Q: What does optB88-vdW//r2SCAN+rVV10 give for tetrakis(dimethylamido)hafnium adsorbed on a full inhibitor layer of ethanethiol (bound by EtSH → C2H5S* + ½ H2; 6.1 per nm²), less one molecule per cell, on pristine W(110) (lateral cell area: 1.48 nm²) (remark: not checked against measurements)?
A: The E_ads of the molecule (negative = bound) is -0.71 eV.